Stillinger-Weber (force field) predicts that ordered CdS₀.₂Se₀.₆Te₀.₂ (R3m) (remark: without LO-TO splitting) has a highest phonon wavenumber at q = 0 (without LO–TO splitting) of 351 cm-1.
DFT (r2SCAN) predicts that In₅RuY (P4/mmm) has a crystal density of 7.926 g/cm3, a mean nearest-neighbour distance of 2.884 Å, a lattice parameter a of 4.616 Å, a c-axis lattice parameter of 7.514 Å and an average distance from the Y site to its 12 nearest neighbors of 3.251 Å.
SevenNet-l3i5 (machine-learned potential) predicts that Lu₃S₄ (C2/m) has a volume of 22.9 Å3/atom.
DFT-PBEsol predicts that GeHfPZr (R3m) has a compression modulus of 131 GPa.
optB88-vdW gives Cs2AgRhCl6 (P-3m1) a lowest zone-center optical phonon frequency (negative if imaginary) of 41.82 cm-1.
PBEsol+DMFT predicts that HfN₃RuZr (P3m1) has a maximum long-time d-shell magnetic moment in the paramagnetic phase of 0.039 μ_B, a max. d-shell μ_inst of 1.293 μ_B and a quasi-particle mass in units of the bare band mass of 1.022.
PBEsol+DMFT gives HfMoS₃Te (P3m1) (external pressure of 4 GPa) a maximum long-time d-shell magnetic moment in the paramagnetic phase of 0.081 μ_B, a max. d-shell μ_inst of 1.741 μ_B and a quasi-particle mass in units of the bare band mass of 1.018.
AM05 gives O₃Sr₄ (P4̄3m) (with the lattice vectors of Ba₄O₃) a calculated bandgap energy of 0.24 eV.